Computed values

Calculations on the gas-phase ion-pair formation e⁻ + Mo(iPrCp) → Mo⁺ + iPrCp⁻ + e⁻ with PBE0-D3(BJ)//ωB97X-D3(BJ) (remark: not checked against measurements) yield a thermochemical reaction threshold ΔE(0 K) of 7.68 eV.